Calculated properties

Formula	Space group	System	Theory	Result
GaO₄V₂	Fd3̄m, cubic	(110) plane strained biaxially by -2%	DFT (LDA)	average DOS within approximately ±0.4 eV of the Fermi level 0.655 states/eV per atom; strain energy 6.897 meV/atom; average in-plane stress (tensile positive) -5.442 GPa
ordered Si₀.₅Ge₀.₂₅Sn₀.₂₅	P3m1, trigonal	-	PET-MAD-S 1.6 (machine-learned potential)	formation energy per atom 0.13 eV atom⁻¹